Computed values

PdTe2 (palladium ditelluride) [Pa-3], (001) facet, 13.4 Å thick film | PBE | nearest-neighbor distance averaged over all atoms: 2.738 Å | height difference between the highest and lowest nuclei in the film: 11.90 Å | minimum interatomic distance: 2.724 Å
ordered AlP0.2As0.8 (11-20) [R3m], 4.0 Å thick film | PBE | nearest-neighbor distance averaged over all atoms: 2.385 Å | height difference between the highest and lowest nuclei in the film: 2.538 Å | minimum interatomic distance: 2.303 Å
ordered W0.5Mo0.5SSe [Cm], ultrathin sheet, 3L | PBE+D3(BJ) | nearest-neighbor distance averaged over all atoms: 2.443 Å | vertical height h between the lowest and highest atoms: 15.93 Å | mean interlayer distance: 6.235 Å
C3 Ga2 In1 Tl3 (10-10) [P-62m], 10.7 Å thick film | PBEsol | nearest-neighbor distance averaged over all atoms: 2.320 Å | height difference between the highest and lowest nuclei in the film: 10.89 Å | minimum interatomic distance: 1.919 Å
C1 Ge1 Si1 (11-20) [P3m1], 6.6 Å thick film | PBEsol | nearest-neighbor distance averaged over all atoms: 1.958 Å | height difference between the highest and lowest nuclei in the film: 6.692 Å | minimum interatomic distance: 1.818 Å
Sc2GaN3 [P-3m1], (10-10) surface, 10.9 Å film | PBE | nearest-neighbor distance averaged over all atoms: 2.066 Å | height difference between the highest and lowest nuclei in the film: 9.838 Å | minimum interatomic distance: 1.909 Å
Hf2CoAuSn2 [R3m], (11-20) surface, 6.6 Å film | PBEsol | nearest-neighbor distance averaged over all atoms: 2.548 Å | height difference between the highest and lowest nuclei in the film: 5.037 Å | minimum interatomic distance: 2.419 Å
B1 In1 P2 (11-20) [R3m], 7.3 Å thick film | PBEsol | nearest-neighbor distance averaged over all atoms: 2.082 Å | height difference between the highest and lowest nuclei in the film: 6.534 Å | minimum interatomic distance: 1.916 Å
ordered BiSbSe1.5Te1.5 (010) [Cm], 4.2 Å thick film | PBE | nearest-neighbor distance averaged over all atoms: 2.696 Å | height difference between the highest and lowest nuclei in the film: 5.691 Å | minimum interatomic distance: 2.584 Å
Ir1 Ru1 (11-20) [P-6m2], 5.4 Å thick film | PBEsol | nearest-neighbor distance averaged over all atoms: 2.554 Å | height difference between the highest and lowest nuclei in the film: 3.837 Å | minimum interatomic distance: 2.545 Å
CdZnSSe [R3m], (11-20) surface, 12.0 Å film | PBEsol | nearest-neighbor distance averaged over all atoms: 2.391 Å | height difference between the highest and lowest nuclei in the film: 11.00 Å | minimum interatomic distance: 2.283 Å
Sc2O3 [C2/m], (100) surface, 11.3 Å film | PBEsol | nearest-neighbor distance averaged over all atoms: 2.036 Å | height difference between the highest and lowest nuclei in the film: 9.860 Å | minimum interatomic distance: 1.993 Å